NdCoGe (P4/nmm) / r²SCAN (remark: 4f moments left out) / largest atomic moment 1.50 μB / magnetisation 0.00 T / size of the spin polarisation at Fermi level 0.00 % / lead of parallel spins over the best other order -32 meV per magnetic atom